Relaxed structures from a DFT study of S on C's site next to vanadium (V, which isn't a vacancy) on Si's site in SiC (P63mc); 4H polytype, on the quasi-cubic site of C and the quasi-cubic site of Si

They can include metastable forms, forms that only their symmetry keeps from distorting, and reference structures, such as a clean host or a free molecule. Many lattices were held, and may come from another functional. Learned potentials proposed many of the starting structures, and made any amorphous part.

A supercell with the defect (79 C, 1 S, 79 Si and 1 V atoms, charge +1, net moment 2 μB), relaxed in HSE06:
160
Lattice="-6.1558 10.6622 0 7.6948 -2.6655 -10.0772 -12.3116 -5.3311 0" pbc="T T T"
S -10.773 2.666 -8.335
C -6.174 -5.303 -8.191
C -3.055 -5.298 -8.191
C -7.697 -2.666 -8.191
C -4.618 -2.663 -8.192
C 1.521 -2.66 -8.186
C 4.578 -2.664 -8.194
C -1.533 -2.647 -8.185
C -9.218 -0.027 -8.19
C -6.152 0 -8.19
C -3.075 -0.003 -8.184
C 0.003 0.005 -8.186
C 3.076 -0.001 -8.185
C -1.539 2.648 -8.186
C -7.654 2.67 -8.189
C -4.599 2.666 -8.19
C 1.539 2.667 -8.185
C -6.156 5.332 -8.189
C -3.082 5.329 -8.192
C -0.017 5.298 -8.194
Si -0.008 -3.552 -7.557
Si -6.169 -3.527 -7.555
Si -3.065 -3.517 -7.558
Si -7.676 -0.912 -7.555
Si -4.614 -0.889 -7.561
Si 4.607 -0.885 -7.551
Si -6.115 1.774 -7.555
Si -3.074 1.769 -7.555
Si 3.076 1.776 -7.558
Si -4.619 4.44 -7.558
Si -1.562 4.41 -7.561
Si 1.538 4.433 -7.55
Si -3.118 7.104 -7.561
Si -4.614 -5.987 -7.493
Si -1.531 -0.876 -7.547
Si 1.53 -0.884 -7.55
Si -9.031 1.665 -7.493
Si 0.002 1.771 -7.549
Si -7.683 4.45 -7.547
Si -0.204 6.991 -7.495
C -7.691 -6.223 -5.664
C -9.233 -3.553 -5.665
C -6.159 -3.552 -5.661
C -3.083 -3.551 -5.668
C -10.774 -0.882 -5.664
C -7.695 -0.89 -5.661
C -4.623 -0.892 -5.669
C -12.327 1.769 -5.654
C -9.219 1.772 -5.651
C -6.151 1.777 -5.661
C -3.079 1.775 -5.663
C -7.695 4.444 -5.656
C -4.619 4.442 -5.663
C -1.543 4.442 -5.671
C -10.772 4.458 -5.653
C -6.16 7.107 -5.664
C -3.081 7.106 -5.67
C -1.534 -0.883 -5.644
C 1.533 -0.885 -5.646
C 0.001 1.772 -5.645
Si -10.772 2.666 -5.051
Si -6.168 -5.32 -5.024
Si -10.77 -2.66 -5.046
Si -7.697 -2.665 -5.032
Si -4.619 -2.662 -5.037
Si -1.543 -2.667 -5.045
Si -9.231 -0.014 -5.024
Si -6.154 -0.001 -5.036
Si -3.087 -0.002 -5.047
Si 0.001 0.002 -4.994
Si 3.083 0.001 -5.046
Si -7.675 2.674 -5.021
Si -4.611 2.667 -5.034
Si -1.543 2.669 -5.046
Si -9.219 5.344 -5.024
Si -6.151 5.335 -5.034
Si -3.081 5.33 -5.04
Si -0.005 5.315 -5.026
Si -4.616 7.993 -5.047
Si -1.556 8.002 -5.026
C -9.21 -5.337 -3.17
C -10.766 -2.642 -3.17
C -6.163 -0.001 -3.15
C -3.103 -0.008 -3.17
C -10.773 2.663 -3.166
C -1.543 2.686 -3.171
C -3.076 5.332 -3.154
C -7.712 7.979 -3.17
C -4.601 7.982 -3.171
C -7.695 -2.666 -3.145
C -4.62 -2.668 -3.149
C -12.313 -0.001 -3.147
C -9.232 0.006 -3.147
C -13.85 2.664 -3.147
C -7.692 2.668 -3.144
C -4.617 2.666 -3.146
C -12.305 5.33 -3.146
C -9.235 5.326 -3.147
C -6.154 5.331 -3.146
C 0 0 -3.042
Si -10.695 -4.398 -2.537
Si -7.682 -4.442 -2.515
Si -12.311 -1.779 -2.525
Si -9.227 -1.766 -2.514
Si -6.156 -1.776 -2.517
Si -3.081 -1.778 -2.527
Si -13.852 0.887 -2.519
Si -10.773 0.888 -2.521
Si -7.694 0.892 -2.516
Si -4.63 0.888 -2.519
Si -1.614 0.93 -2.54
Si -15.389 3.555 -2.525
Si -12.309 3.553 -2.521
Si -9.234 3.55 -2.52
Si -6.152 3.556 -2.513
Si -3.08 3.562 -2.52
Si -10.767 6.22 -2.517
Si -7.697 6.21 -2.516
Si -4.61 6.213 -2.52
Si -6.156 8.799 -2.539
C -10.591 -4.339 -0.69
C -1.713 0.986 -0.693
C -6.157 8.685 -0.693
C -12.309 -1.778 -0.627
C -6.154 -1.774 -0.622
C -9.214 -1.741 -0.62
V 0 -0.001 -0.564
C -13.849 0.89 -0.624
C -10.775 0.89 -0.626
C -7.699 0.9 -0.623
C -4.653 0.887 -0.622
C -9.239 3.542 -0.626
C -15.387 3.556 -0.626
C -12.305 3.553 -0.625
C -6.157 3.556 -0.619
C -3.09 3.575 -0.623
C -13.809 6.219 -0.621
C -10.759 6.217 -0.623
C -7.71 6.188 -0.622
C -4.603 6.199 -0.623
C -9.233 8.884 -0.628
Si -7.69 -2.663 -0.005
Si -10.745 -2.639 -0.017
Si -12.313 0.001 -0.009
Si -9.23 0.02 -0.002
Si -6.176 0.002 -0.003
Si -3.116 0.006 -0.019
Si -13.847 2.665 -0.008
Si -10.773 2.659 0
Si -7.695 2.669 -0.001
Si -4.622 2.665 -0.004
Si -1.559 2.686 -0.016
Si -15.351 5.341 -0.016
Si -12.29 5.329 -0.005
Si -9.237 5.311 -0.003
Si -6.155 5.328 -0.003
Si -3.076 5.332 -0.005
Si -10.774 7.994 -0.008
Si -7.708 7.96 -0.019
Si -4.606 7.969 -0.016
